DFT results

| Crystal | Case | Theory | Remark | Electron affinity [eV] |
|---|---|---|---|---|
| Ga4SeS3 | sheet, +1.6% uniaxial strain in its plane, at right angles to a shortest lattice vector, other dimensions held | HSE06@PBE | doubtful | 3.66 |
| InSe (indium monoselenide) | sheet, in-plane strain: -0.5%, biaxial | AM05 | - | 4.27 |
| ScAsSe₂Te | sheet | WC | doubtful | 5.07 |
| GeSSe | sheet, +1.5% biaxial strain in its plane | HSE | doubtful | 5.72 |
| GaAs | sheet | r2SCAN+D4 | - | 4.68 |
| TiSnS3Se | sheet, +3% biaxial strain in its plane | GGA-PBE | doubtful | 5.96 |
| SnHfS₂Se₂ | sheet | HSE | doubtful: the step to a band edge, which was taken from another method's bands, may not hold here | 6.17 |
| GeSiO₃ | sheet | GGA-PBE | - | 1.53 |
| CuAlI₄ | sheet | PBE+D3(BJ) | - | 4.25 |
| TiPt₂S₂Se₄ | sheet, uniaxial strain of -1% parallel to the shortest primitive vector | SCAN | doubtful | 4.87 |
| MoSSe | sheet | PBE0@PBE | doubtful | 3.62 |
| PbO (lead(II) oxide) | sheet | HSE06@PBE | - | 1.89 |
| BiSbS₃ | sheet | GGA-PBE | doubtful | 5.28 |
| CuCl (copper(I) chloride) | sheet | DFT-LDA | - | 3.83 |
| ordered W₀.₅Mo₀.₅Se₂ | sheet, in-plane strain: +1%, biaxial | PBE+SOC | - | 3.77 |
| GeBrI | sheet, in-plane strain: +1%, biaxial | r²SCAN | doubtful | 4.18 |
| ordered Cd₀.₅Zn₀.₅Cl₂ | sheet | PW91 | - | 3.92 |
| LiBiCl₄ | sheet, in-plane strain: +0.75%, biaxial | HSE06@PBE | - | 4.43 |
| As₂Se₃ (arsenic triselenide) | sheet, uniaxial strain of +0.8% parallel to the shortest primitive vector | GGA-PBEsol | - | 3.79 |
| As2Br2ClI3 | sheet | MS2 | doubtful | 4.03 |
| GeSb2Te4 | sheet, +4% uniaxial strain along a shortest lattice vector | rSCAN | doubtful | 4.59 |
| PbSe (lead selenide) | sheet, in-plane strain: -1%, biaxial | DFT-LDA | - | 3.47 |
| NiCl₂ (nickel chloride) | sheet | GGA-PBE | - | 5.49 |
| WMoS₃Se | sheet | rev-vdW-DF2 | doubtful | 4.40 |